First-principles data

Ge–O bond cleavage in Ge(OH)F2-OGe(OH)3 (a cluster model of GeO2) by HCl in aqueous solution, 3 extra explicit H2O, [preassociated etchant] = 1 M, associative mechanism by ωB97M-V/SMD//B3LYP-D4 (remark: this method missed its lab check) -> electronic energy of the entrance-channel complex relative to the separated-reactant asymptote -61.3 kJ/mol, relative electronic energy of TS1 (Ge–Cl bond forming, separated reactants = 0) -52.5 kJ/mol, first-intermediate (adduct) electronic energy relative to the free reactants -89.1 kJ/mol, electronic energy of the second transition state relative to the separated reactants (Ge-O forms and H transfer) -56.7 kJ/mol, electronic energy of the second reaction intermediate (adduct) measured from the reactants at infinite separation -87.1 kJ/mol, electronic energy change from the separate reactants to transition state 3 (2 hydrogen transfers) -59.0 kJ/mol
nitrogen substituting for oxygen in amorphous InGaZnO4, O site, first coordination shell in the undefected structure: 2 Ga (1.85, 1.86 Å) + 1 Zn (2.11 Å) by r²SCAN (remark: a learned potential made the glass; not checked against measurements, and a related check on crystals missed; the RPA puts such levels lower in energy; one site in one model; includes a lasting rearrangement of the glass) -> (+/-) CTL below the CBM 0.58 eV
the reaction SiH2Cl* → SiH2* + Cl* on Ni-terminated δ-Ni2Si(100) (axes b < a < c) by RPBE//rev-vdW-DF2 -> activation barrier relative to the adsorbed reactant 0.49 eV
hexagonal La2O3 (space group P-3m1), Sb on La's site, in its lowest form at each charge by HSE06 (remark: not checked against measurements) -> (0/2-) CTL above the VBM 4.04 eV, linear pressure coefficient of ε(0/-2) − E_VBM 64 meV/GPa, pressure coefficient of the depth of the (0/-2) charge transition level below the conduction band edge -59 meV/GPa